DFT results

formula, symmetry, theory, computed VBM–CBM gap [eV]
W2TeO9, No. 65, DFT (PBEsol), 0.6